At the HSE06 level, a neutral missing cobalt atom (11-fold site) in monoclinic As4Co2Pd2Ti3 in Pm (relative to the pure elements, supercell of 33 atoms) (remark: doubtful: it includes the strain energy of another functional's geometry) shows a defect formation enthalpy ΔHf of 0.17 eV. According to MACE-MPA-0 (machine-learned potential), a neutral nickel-on-chromium antisite in cubic Cr4GaNiS8 in F-43m (relative to the pure elements, supercell of 28 atoms) has a defect formation enthalpy ΔHf of 1.11 eV. At the r2SCAN level, a neutral Nb vacancy (next to 1 Pd and 7 Ta) in Ta5Nb6Pd in Immm (24-atom cell, from the pure elements) shows a defect formation enthalpy ΔHf of 3.42 eV. According to PET-OMat-S (machine-learned potential), a neutral missing zinc atom in tetragonal AgPt3Zn2 in P4/mmm (relative to the pure elements, supercell of 24 atoms) has a defect formation enthalpy ΔHf of 2.20 eV. At the PET-MAD-S 1.6 (machine-learned potential) level, neutral interstitial lanthanum in tetragonal La12ScY3 in P4/mmm (relative to the pure elements, supercell of 32 atoms) (remark: doubtful: it relaxed to a cell whose proportions differ from the given one's by over 8%) shows a defect formation enthalpy ΔHf of 0.68 eV. According to PBEsol, a neutral missing selenium atom (site 1 of 2) in monoclinic AsCu5Se6 in C2/m (relative to the pure elements, supercell of 36 atoms) has a defect formation enthalpy ΔHf of 0.98 eV. At the PET-OMAD-S (machine-learned potential) level, a neutral Mo-on-Se antisite (site 2 of 3) in Mo2Se3Te in P3m1 (24-atom cell, from the pure elements) (remark: doubtful: it includes the strain energy of another functional's geometry) shows a defect formation enthalpy ΔHf of 4.88 eV. At the MACE-MPA-0 (machine-learned potential) level, a neutral niobium-on-titanium antisite in tetragonal AlCo5NbTi in P4/mmm (relative to the pure elements, supercell of 32 atoms) shows a defect formation enthalpy ΔHf of 0.93 eV. At the PBEsol level, a neutral missing silicon atom (site 4 of 4) in tetragonal NbSi8W3 in P4/mmm (relative to the pure elements, supercell of 48 atoms) shows a defect formation enthalpy ΔHf of 3.11 eV. At the HSE06 level, a neutral missing potassium atom in monoclinic ordered K0.4Li0.6I in C2/m (relative to the pure elements, supercell of 30 atoms) (remark: doubtful: it includes the strain energy of another functional's geometry) shows a defect formation enthalpy ΔHf of 4.60 eV. According to PBEsol, a neutral missing palladium atom in a sheet of palladium selenite (relative to the pure elements, supercell of 40 atoms) (remark: doubtful) has a defect formation enthalpy ΔHf of 1.76 eV. According to SevenNet-l3i5 (machine-learned potential), a neutral cobalt-on-molybdenum antisite (14-fold site) in orthorhombic Co3Mo4 in Cmmm (28-atom simulation cell, Co-rich chemical potentials) has a defect formation enthalpy ΔHf of 0.23 eV. According to optPBE-vdW, a neutral titanium-on-cobalt antisite (next to 6 Co, 2 Ru, 2 Ti and 2 W) in tetragonal Co3Ru3TiW in P4mm (relative to the pure elements, supercell of 32 atoms) (remark: doubtful: it includes the strain energy of another functional's geometry) has a defect formation enthalpy ΔHf of 0.30 eV. According to LDA, a neutral titanium-on-antimony antisite in hexagonal N2PSbTi4 in P-6m2 (relative to the pure elements, supercell of 32 atoms) (remark: doubtful: it includes the strain energy of another functional's geometry) has a defect formation enthalpy ΔHf of 0.91 eV. According to vdW-DF-cx, neutral interstitial lithium in monoclinic Li2Na2O4Zr in C2/m (relative to the pure elements, supercell of 27 atoms) (remark: doubtful: it includes the strain energy of another functional's geometry) has a defect formation enthalpy ΔHf of 1.74 eV. At the MACE-MPA-0 (machine-learned potential) level, a neutral In-on-Sc antisite (12-fold site) in Sc3InO2 in Pmmn (24-atom cell, from the pure elements) shows a defect formation enthalpy ΔHf of 2.53 eV.